Simulation summary

Crystal, Symmetry, Method, Result, measured
Cs2Rb2HgSb2, No. 166, r2SCAN+rVV10, mean Bader basin volume (Cs) 45.4 Å³; mean Bader basin volume (Rb) 35.9 Å³; mean Bader basin volume (Hg) 46.0 Å³; mean Bader basin volume (Sb) 64.0 Å³, -
ScMgPt2, Cmmm, r²SCAN, quadrupole coupling size (Mg) 1.75 MHz; highest NQR line (Mg) 0.509 MHz, -
hcp La, P63/mmc, r²SCAN, log moment slope with log volume 2.61; hydrostatic bulk modulus 21.5 GPa, "La (α, P63/mmc): bulk modulus 27.9 GPa (298 K)"
BaPd2Ga, No. 59, r²SCAN, formation energy -0.73 eV per atom, -